Compound, System, Method, Remark, log10(A/s⁻¹) at 900 °C (ZPE term included in A)
fluorine-doped silicate glass (SiOF) with 7 at% F (Si36F8O68 supercell), "reaction Si-F + H2 → Si-H + HF of one molecule with one Si-F bond, attack at a single representative 1.58 Å bond, on a four-coordinate Si with F at 1.58 Å and O at 1.60, 1.61 and 1.61 Å, departing F bound to 1 Si", transition-state theory on r²SCAN+rVV10, not checked against measurements; the glass is a bond-switching model; no tunnelling or back reaction, 10.1